First-principles data

compound  symmetry  case  theory  DOS near E_F (about ±0.2 eV) [states/eV per atom]
Ba2SrSi6  C2/m  -  r2SCAN+D4+SOC  0.243
BaNi2As2 (001)  C2/m  3.9 Å thick film  optB88-vdW  0.555
TaW (100)  Cmmm  11.3 Å thick film  DFT-PBE  1.108
niobium disulphide  R-3m  2D sheet, 1 layer thick  PBE+D3(BJ)  0.600